Simulation summary

Task: estimate the GGA-PBE result for tetragonal YRu2Si2 (yttrium ruthenium silicide) (I4/mmm) (at 12 GPa).
Answer: atomic volume 15.7 Å3/atom